DFT results

SiGe7 (No. 146) | GGA-PBEsol | density of states within about 0.4 eV of the Fermi energy 0.192 states/eV per atom | alloy formation energy referenced to the Ia-3 phases of silicon and germanium 9.045 meV/atom
Cs2Se3 (No. 36), (100)-oriented surface, 8.1 Å thick film | PW91 | ionisation energy 4.42 eV
TaSiC2 (P3m1) | r2SCAN+D3(BJ)-ATM (remark: doubtful) | density of states within about 0.4 eV of the Fermi energy 0.165 states/eV per atom
Na2IrO3 (C2/m), neutral Na vacancy (site 3 of 3), 36-atom cell, from the pure elements | GGA-PBE (remark: doubtful: it includes the strain energy of another functional's geometry) | energy of formation 1.75 eV
SnGeSb4Se8, ultrathin sheet | GGA-PBE | calculated highest occupied to lowest unoccupied eigenvalue gap 0.000 eV
Al3InSb4 (No. 215) | LDA | V/N 29.4 Å^3/atom
K2AgAs (Cmcm) | PET-OMAD-S+D3(BJ) (machine-learned potential) | E_f -0.38 eV/atom
Sr2PdPt3 (No. 166) | r2SCAN+rVV10 (remark: doubtful: it includes the strain energy of another functional's geometry) | mixing enthalpy with respect to Fd-3m SrPt2 and Fd-3m SrPd2 -8.102 meV/atom
HfSiO4 (hafnium silicate) (No. 65), (010)-oriented surface, 6.5 Å thick film | GGA-PBE (remark: doubtful: it includes the strain energy of another functional's geometry) | γ_surf 0.95 J/m^2
SnGe3 (No. 160), Bi_Ge center (next to 1 Ge and 3 Sn), 1 in every 21 substituted | PET-OMat-S (machine-learned potential) | ΔE_sub 0.71 eV
PtPdGeSi (No. 6), Ga_Ge center (site 2 of 2), doped with 25% gallium | GGA-PBEsol | density of states within about 0.4 eV of the Fermi energy 0.251 states/eV per atom
SnSiO4 (No. 65), Sb_Sn center, 1 in every 4 substituted | r²SCAN | unit-cell parameter a 6.304 angstrom | cell parameter along the b axis 6.459 angstrom | unit-cell parameter c 2.963 angstrom | average nearest-neighbor distance at the 6-coordinate dopant site 2.076 angstrom | relative change in volume per atom 1.731 %
NaLiSi4N6 (No. 8) | HSE (remark: doubtful: it includes the strain energy of another functional's geometry) | mixing enthalpy with respect to Cmc21 NaSi2N3 and Cmc21 LiSi2N3 13.07 meV/atom
W4S3Se5 (No. 156) | PBE+D3(BJ) | unit-cell parameter a 3.229 angstrom | unit-cell parameter c 25.07 angstrom
NbCrC (No. 129), (100)-oriented surface, 4.6 Å thick film | r²SCAN (remark: doubtful: it includes the strain energy of another functional's geometry) | γ_surf 3.08 J/m^2
CdCl2 (P-4m2) | PBE+D3(BJ) | E_f -1.13 eV/atom [experiment: CdCl2 (C19, R-3m): formation enthalpy = -391.5 kJ/mol, or -1.353 eV/atom (298.15 K)]